Simulation summary

Calculations on chemically disordered fcc Ag$_{0.75}$Pd$_{0.25}$ with DFT-r2SCAN yield an average Bader charge of Pd of -0.18 e and an average Bader charge of Ag of 0.06 e.